- strontium selenate (space group I41/a), -2.25% isotropic strain within the (001) plane: GGA-PBEsol static dielectric constant 10
- NaLi3TiS4 (space group P-43m): evGW0@PBEsol theoretical band gap 5.4 eV